Calculated properties

SnS (tin(II) sulfide) (#36), biaxially strained by -4.5% in the (001) plane, cell otherwise fixed / rev-vdW-DF2 / energy relative to the unstrained cell 30.70 meV/atom / mean in-plane stress, positive in tension -4.936 GPa
InTaO$_4$ (indium tantalate) (#65), -1% uniaxial strain parallel to [100] / DFT (PBEsol) / energy relative to the unstrained cell 1.790 meV/atom / uniaxial stress, positive in tension -4.293 GPa
rock-salt SrO (Fm-3m), +1% uniaxial strain along [110], other dimensions held / PET-OMAD-S (machine-learned potential) / energy relative to the unstrained cell 0.845 meV/atom / uniaxial stress, positive in tension 1.594 GPa
CoAs$_2$ (cobalt diarsenide) (#14), +1% uniaxial strain parallel to [010] / DFT (PBEsol) / energy relative to the unstrained cell 1.525 meV/atom / uniaxial stress, positive in tension 3.229 GPa
Ba2Y2LiAg3 (I4mm), -1% uniaxial strain along [001] / MACE-MPA-0 (machine-learned potential) / energy relative to the unstrained cell 0.420 meV/atom / uniaxial stress, positive in tension -0.466 GPa
Cu$_2$HgSiSTe$_2$Se (#8), +1.2% shear deformation between [001] and [010] / WC / energy relative to the unstrained cell 0.263 meV/atom / shear stress 0.282 GPa
SnSiGe2 (P3m1), +1.5% uniaxial strain along [1-100] / PET-OMat-S (machine-learned potential) / energy relative to the unstrained cell 1.541 meV/atom / uniaxial stress, positive in tension 1.284 GPa
ordered Cd$_{0.5}$Zn$_{0.5}$In$_2$O$_4$ (#160), ε$_{biax}$ = +0.8% in the (0001) plane / DFT (PBEsol) / energy relative to the unstrained cell 1.277 meV/atom / mean in-plane stress, positive in tension 1.924 GPa
φ-AgIn$_2$, biaxially strained by -4.5% in the (110) plane, cell otherwise fixed / PET-OMAD-S (machine-learned potential) / energy relative to the unstrained cell 45.39 meV/atom / mean in-plane stress, positive in tension -8.653 GPa
ordered W$_{0.25}$Mo$_{0.75}$Se$_2$ (#187), +0.75% uniaxial strain parallel to [11$\bar{2}$0] / rVV10 / energy relative to the unstrained cell 0.559 meV/atom / uniaxial stress, positive in tension 1.108 GPa
MgO (magnesia), +0.5% uniaxial strain parallel to [111] / PET-OMat-S (machine-learned potential) / energy relative to the unstrained cell 0.251 meV/atom / uniaxial stress, positive in tension 1.636 GPa
h-BN (P63/mmc), +3.6% uniaxial strain along [1-100], other dimensions held / rev-vdW-DF2 / energy relative to the unstrained cell 29.81 meV/atom / uniaxial stress, positive in tension 28.96 GPa
InSbS$_3$ (#36), -2.4% uniaxial strain parallel to [010] / PBEsol+D3(BJ) / energy relative to the unstrained cell 2.659 meV/atom / uniaxial stress, positive in tension -1.650 GPa
trigonal Al1 In1 O6 W1 (P-31c), +2% biaxial strain parallel to (0001) / MACE-MPA-0 (machine-learned potential) / energy relative to the unstrained cell 9.471 meV/atom / mean in-plane stress, positive in tension 6.470 GPa
MnIn (P6/mmm), -2% uniaxial strain along [11-20] / SevenNet-0 (machine-learned potential) / energy relative to the unstrained cell 2.190 meV/atom / uniaxial stress, positive in tension -1.759 GPa
SrAl$_2$Te$_4$ (#97), ε$_{biax}$ = -1.5% in the (001) plane / DFT (PBEsol) / energy relative to the unstrained cell 2.515 meV/atom / mean in-plane stress, positive in tension -0.847 GPa